Compound	Symmetry	Case	Functional	Remark	Result
transition state for the gas-phase protolysis reaction SiH(CH₃)₃ + HCl → SiHCl(CH₃)₂ + CH₄	-	singlet path	ωB97X-D3(BJ)	-	H···C separation in the nascent bond 1.24 Å; MBO of the forming H–C bond 0.52
single Mo-for-Zr substitution 4.6 Å under the terminating Si plane of ZrSi₂(021)	-	axes c < a < b	rev-vdW-DF2	this method missed its lab check on pure metals	Mo_Zr defect formation energy with chemical potentials from solid Mo and solid Zr 1.87 eV
amorphous Si3N4 with 4.3 NH2 and 4.3 NH per nm²	-	reaction C4H7O2* + H2 → nPrCOOH + H* at a full inhibitor layer of butanoic acid (bound by nPrCOOH + NH2* → C4H7O2* + NH3; 4.3 per nm²), 1.16 nm² cell, gas at 10 Pa	transition-state theory on HSE06-D3(BJ)//r2SCAN+rVV10	r2SCAN+rVV10 missed its lab check on layers' densities and losses; its edge-sharing tetrahedra may be unusually reactive; one patch of a glass that a learned potential made; the slab has a lower form	Arrhenius activation energy Ea with the adsorbed state as initial state, T = 250 °C 1.83 eV; log k (base 10, k in s⁻¹) for the surface reaction from the adsorbed state at 250 °C -7.7; log10 kr (reverse reaction, kr in s⁻¹) at 250 °C -1.5; −kB d ln k_des/d(1/T) of the gaseous product at 250 °C 0.72 eV; lg(k_des/s⁻¹) for gaseous product desorption, T = 250 °C 10.7; log10 of the reactive sticking probability at 250 °C -20.3
gaseous ZnMe(NiPr2)⁻	-	doublet, anion of: (diisopropylamido)(methyl)zinc	ωB97X-D3(BJ)	the ion is at best metastable	Zn Hirshfeld charge 0.03 e; methyl ligand Hirshfeld charge q(Me) -0.42 e; Hirshfeld charge on the diisopropylamido ligand -0.61 e; Zn Hirshfeld spin population 0.69; Hirshfeld spin population on the methyl ligand 0.14; Hirshfeld spin population on the diisopropylamido ligand 0.17
parallel bilayer of HfSe2 on ZrSe2 with its upper layer shifted 5/6 of the cell's long diagonal from AbC CaB stacking	-	sites lettered from the bottom, anions in capitals, strained to a common lattice, AbC AbC is at 1/3	r2SCAN+rVV10	not checked against measurements	interlayer sliding energy measured from the AbC AbC registry 58.04 meV per unit cell; d_int (distance between the layers' facing atomic planes) 3.495 Å; electrostatic potential of the top vacuum region relative to the bottom one 31.8 mV
the reaction HCOOH* → COOH* + H* on Mo(110) precovered with 7.1 F per nm²	-	1.12 nm² cell	optB88-vdW//rev-vdW-DF2	the same calculation in rev-vdW-DF2 missed its lab check on clean surfaces' barriers; the barrier may be too high, as the path starts above the reactants' lowest state; the layer rearranges into a higher form than its reference, and a lower one may exist	activation barrier for the back reaction starting from separately adsorbed products 0.72 eV; transition-state destabilisation relative to the clean surface, both energies referenced to the gas (positive = less stable) 0.49 eV
a-InGaZnO₄ at a low density of 5.24 g/cm³	-	O atom (bonded to 3 In; 3.31 Å from the defect) at interstitial H (charge -1; as a hydroxyl; nearest metals Ga at 2.5 Å, In at 2.6 Å, In at 2.9 Å, Ga at 2.9 Å and In at 3.0 Å)	r2SCAN	not checked against measurements; a learned potential made the glass; metals trap two of the electrons, and in HSE06 such forms are almost never as stable as charge +1; includes a lasting rearrangement of the glass; without the cell's charged background, about 0.2 eV higher per unit of positive charge; with the core hole its sign may differ	initial-state O 1s core-level binding energy shift relative to the O average in the defect-free film -0.22 eV; initial-state ΔBE(O 1s) vs. the same atom without the defect -0.35 eV
clean RuAl(110) surface	-	surface Ru atom (bonded to 6 Al and 4 Ru, and to 3 C of the adsorbate; 0.3 Å above the adsorbate-free surface's top heavy atom) beside reacted thiophene (rearranged), coverage 1.00 per nm²	PBEsol ΔSCF on r2SCAN+rVV10 geometries	its lab check passed, but had no case like this; other products may be lower	Ru 3d5/2 CLS relative to the substrate component 0.53 eV
monoclinic hafnium oxide	-	Hf-site Ru (Ru_Hf), net spin 2 μB at charge 0 and 1 μB at charge -1	HSE06	-	acceptor level (0/-) above Ev 2.76 eV; acceptor level (0/-) below Ec 2.96 eV
tantalum nitride	P6̄m2, No. 187	isolated [21̄1̄0] nanowire with a diameter of 0.61 nm, made, 8 atoms per repeat, as Ta4N4	RPBE on rescaled r2SCAN geometries	-	highest atom-resolved magnetic moment 0.32 Bohr magnetons; lowest signed atom-resolved magnetic moment (positive along the largest moment) -0.32 Bohr magnetons; net total of the atom-resolved magnetic moments (8-atom cell) 0.00 Bohr magnetons
Si0.5Ge0.5(100)-(2×1), with one H on each dimer atom	-	reaction Ge-H* + Ge2H6 → Ge-GeH3* + GeH4, 1.22 nm² cell	rev-vdW-DF2//r2SCAN+rVV10	not checked against measurements; one random arrangement of the alloy	reaction energy before product desorption, relative to the separated reactants -0.46 eV; energy of the separated products relative to the separated reactants -0.30 eV; desorption energy E_des of the gas-phase product 0.16 eV
HfI₄ adsorbate on a bare silicon (100) substrate, p(2×2) buckled-dimer surface	-	coverage 0.85 per nm², intact	RPBE-D3//r2SCAN+rVV10	the same calculation in r2SCAN+rVV10 missed its lab check	adsorption energy E_ads (negative = exothermic) -1.95 eV
amorphous In-Ga-Zn oxide (In:Ga:Zn = 10:1:1)	-	O atom (bonded to 4 In; 2.39 Å from the defect) at an O vacancy (charge +2; the missing O was bonded to 4 In; nearest metals In at 2.1 Å, In at 2.4 Å, In at 2.6 Å, In at 2.6 Å and Zn at 3.4 Å)	LAK on r2SCAN geometries	such values missed their lab check; a learned potential made the glass	electric quadrupole coupling constant C_Q of the O-17 nucleus 2.12 MHz
clean ruthenium (0001) surface	-	reaction HfCp(NMe2)3 → Hf(C5H5)(NMe2)2* + NMe2* (HfCp(NMe2)3 = (cyclopentadienyl)tris(dimethylamido)hafnium) at a full inhibitor layer of diethyl sulfide (bound by Et2S → C2H5S* + C2H5*; 2.5 per nm²), 1.57 nm² cell, gas at 10 Pa	transition-state theory on r2SCAN+rVV10	not checked against measurements; from a constrained structure, not a true saddle; the inhibitors move aside, over an unknown barrier; with estimated vibrations	log10(A / s⁻¹) for the reaction from the adsorbed state at 250 °C 8.4; log k (base 10, k in s⁻¹) for the surface reaction from the adsorbed state at 250 °C -14.1
amorphous SiO₂ with 4.1 OH/nm²	-	TiCl4 adsorbed on a full inhibitor layer of bis(dimethylamino)dimethylsilane (bound by SiMe2(NMe2)2 + H* → SiC4H12N* + C2H7N; 2.1 per nm²), 1.45 nm² cell	rev-vdW-DF2//r2SCAN+rVV10	not checked against measurements; one patch of a glass that a learned potential made; the slab has a lower form	molecular adsorption energy (negative if bound) -0.39 eV
pair of neutral Sr and Cd atoms in vacuum	-	lowest electronic state found, head-on collision, by centre-of-mass energy	scalar-relativistic MP2	not checked against measurements; less sure, as one determinant describes the pair poorly	r_min at 30 eV 1.508 Å
clean TiN(100) vs. amorphous Si₃N₄ (4.3 NH₂/nm², 4.3 NH/nm²)	-	initial uptake of RuO4 after the inhibitor butanethiol (100 Pa; a full layer wherever it stays), precursor at 10 Pa	transition-state theory on optB88-vdW//r2SCAN+rVV10 (no better than guessing on published processes)	r2SCAN+rVV10 missed its lab check on sticking probabilities; first steps on ideal surfaces, not a film's selectivity; one patch of a glass that a learned potential made; the slab has a lower form; this approach missed its lab check on selectivity; uptake on TiN(100) is rough	decimal log of the ratio of uptake rates on TiN(100) and on Si₃N₄ at 150 °C -4.2; decimal log of the ratio of uptake rates on TiN(100) and on Si₃N₄ at 250 °C -3.1
gas-phase reaction SiCl3OCH3 → SiCl3O + CH3	-	-	r2SCAN-D4//PBE0-D3(BJ)	not checked against measurements	reaction enthalpy at 298 K 376.8 kJ/mol
the reaction H2* → 2 H* on Al/Sc-terminated Al3Sc(111) precovered with 13.8 N per nm²	-	1.16 nm² cell	harmonic transition-state theory on RPBE//rev-vdW-DF2	the surface itself rearranges; the layer rearranges into a lower form than its reference; counts from the reactant's rearranged layer; the layer is metastable	log10 k_fwd (s⁻¹) at 200 °C 0.5; log10 k_fwd (s⁻¹) at 300 °C 2.1; log10 k_fwd (s⁻¹) at 400 °C 3.3; log10 kb (s⁻¹ per site, unit coverages) at 300 °C -5.5
hydroxylated wurtzite ZnO(0001), with 5.6 bridging OH per nm², after adsorbing 3.7 HF per nm²	-	1.08 nm² cell	r2SCAN+rVV10	a rebuilt layer, which a real surface needn't reach; the polar slab has an unscreened field	valence band maximum of the slab's upper half relative to vacuum -6.59 eV; lowest empty level of the top half of the slab, measured from vacuum -4.91 eV
4H-silicon carbide	-	C-site Na (Na_C), on the 2b site with 4 Si neighbours at a mean 1.88 Å	G₀W₀@r2SCAN + r2SCAN relaxation energies	an unsure finite-size correction; the host's gap may be too narrow; not converged with the cell's size; not checked against measurements	triple donor level (3+/2+) above Ev 1.19 eV
the Σ33 (554)[1-10] symmetric tilt grain boundary in bcc Nb	-	-	r2SCAN	-	shortest Nb-Nb contact 2.47 Å
the gas-phase dissociative electron attachment e⁻ + Sn(NMe2) → Sn + NMe2⁻	-	-	CCSD(T)//ωB97X-D3(BJ)	not checked against measurements; an atom's spin-orbit lowering may be too small	thermochemical threshold Eth(0 K) 2.07 eV
wurtzite aluminum nitride	P6₃mc, No. 186	Al-site P (P_Al), charge +2, no free-carrier scattering, 1e20 defects/cm³, averaged over directions	PBEsol (partly with r2SCAN force constants) + T-matrix and Boltzmann transport	the same calculation in r2SCAN missed its lab check on dopants that give free carriers; the defect's scattering is probably a little low	lattice thermal conductivity κL at 300 K for a boundary mean free path of 20 nm 30.6 W/(m·K); lattice thermal conductivity κL at 300 K for a boundary mean free path of 100 nm 74.1 W/(m·K); lattice thermal conductivity κL at 300 K for a boundary mean free path of 1000 nm 150 W/(m·K)